First-principles data

CoGe2NiSi2 (R3m), +3% biaxial strain in the (0001) plane
functional: DFT (r2SCAN)
average DOS within approximately ±0.2 eV of the Fermi level: 0.218 states/eV per atom
⟨σ_∥⟩ (tension positive): 7.714 GPa

IrNiRu4 (P3m1)
functional: DFT (PBEsol)
average DOS within approximately ±0.2 eV of the Fermi level: 0.953 states/eV per atom

GaNi5Se2 (I4/mmm), -3% biaxial strain in the (001) plane, other dimensions held
functional: rVV10
average DOS within approximately ±0.2 eV of the Fermi level: 0.531 states/eV per atom
strain energy E_s: 18.79 meV per atom
⟨σ_∥⟩ (tension positive): -7.365 GPa

C2Sc2Ta (C2/c), -1% biaxial strain in the (001) plane
functional: DFT (PBEsol)
average DOS within approximately ±0.2 eV of the Fermi level: 0.409 states/eV per atom
strain energy E_s: 2.972 meV per atom
⟨σ_∥⟩ (tension positive): -3.454 GPa

Pt3Al (Pm-3m), +1.6% biaxial strain in the (110) plane, other dimensions held
functional: vdW-DF3-opt2
average DOS within approximately ±0.2 eV of the Fermi level: 0.722 states/eV per atom
mean carrier speed at the Fermi energy: 3.781 10⁵ m/s
strain energy E_s: 11.71 meV per atom
⟨σ_∥⟩ (tension positive): 7.822 GPa

Au2CoIrSc4 (R-3m)
functional: vdW-DF2
average DOS within approximately ±0.2 eV of the Fermi level: 0.689 states/eV per atom
spin polarisation of the electronic states near the Fermi level: -3.49 %
maximum local spin moment: 0.706 μ_B

Co5Ta2W (Pmmm), at 8 GPa
functional: DFT (r2SCAN)
average DOS within approximately ±0.2 eV of the Fermi level: 0.827 states/eV per atom

MoSe2 (P2_1/m), -3.6% biaxial strain in the (001) plane
functional: HSE06+D3(BJ)
average DOS within approximately ±0.2 eV of the Fermi level: 0.113 states/eV per atom

NbPt3 (Pm-3m), on the lattice of NbIr3
functional: optB88-vdW
average DOS within approximately ±0.2 eV of the Fermi level: 1.294 states/eV per atom
mean carrier speed at the Fermi energy: 2.640 10⁵ m/s
modulus of rigidity (Hill average): 104.7 GPa
Young's modulus (Voigt–Reuss–Hill average): 284.6 GPa
elastic modulus C11: 447.9 GPa
elastic modulus C12: 281.0 GPa

Ir5Ni (Amm2), at 2 GPa
functional: v2-sregTM
average DOS within approximately ±0.2 eV of the Fermi level: 1.352 states/eV per atom

CsCl-type AgLi (Pm-3m)
functional: LDA+SOC
average DOS within approximately ±0.2 eV of the Fermi level: 0.291 states/eV per atom
mean carrier speed at the Fermi energy: 10.11 10⁵ m/s

Sc3AlO (Pm-3m)
functional: WC
average DOS within approximately ±0.2 eV of the Fermi level: 0.672 states/eV per atom

CdSn4Te5 (I4)
functional: DFT (r2SCAN)
average DOS within approximately ±0.2 eV of the Fermi level: 0.104 states/eV per atom

GaInP2 (Cmmm)
functional: DFT (PBEsol)
average DOS within approximately ±0.2 eV of the Fermi level: 0.376 states/eV per atom

OsRuZr8 (P-1), +1.6% uniaxial strain along [001], other dimensions held
functional: HISS
average DOS within approximately ±0.2 eV of the Fermi level: 0.893 states/eV per atom

FeIr8 (I4/mmm), +1% biaxial strain in the (001) plane
functional: hybrid DFT (HSE06)
average DOS within approximately ±0.2 eV of the Fermi level: 0.697 states/eV per atom
spin polarisation of the electronic states near the Fermi level: 16.28 %
maximum local spin moment: 3.605 μ_B